Calculated properties

We ran PBE on Cd substituting for Ga (site 1 of 3) in Ga6P3Sb2As (P1) (1 in 18) (remark: doubtful) and found that its substitution energy is 0.9 eV.
When Ge substituting for P in InPS4 (I-4) (1 in 5) is calculated with r2SCAN+D3(BJ)-ATM, the substitution energy is 1.3 eV.
When Zn substituting for Ga (site 1 of 3) in Ga3Sn (Cm) (1 in 24) is calculated with PBEsol, the substitution energy is 0.0 eV.
We ran PBEsol on an Al_Ge center in scheelite-type HfGeO4 (on 1 of 4 sublattice sites) and found that its substitution energy is -1.2 eV.